DFT results

| Formula | System | Method | Remark | ¹⁷O C_Q [MHz] | Quadrupole asymmetry parameter η |
|---|---|---|---|---|---|
| amorphous InGaZnO4 cooled from the melt at 270 K/ps | O atom (bonded to 1 In, 1 Ga and 1 Zn; 2.78 Å from the defect) at an O vacancy (charge +2; the missing O was bonded to 2 In and 2 Zn; nearest metals In at 2.4 Å, Zn at 2.4 Å, In at 2.4 Å, Zn at 2.5 Å and Zn at 3.2 Å) | r2SCAN meta-GGA | such values missed their lab check; a learned potential made the glass | 5.26 | 0.26 |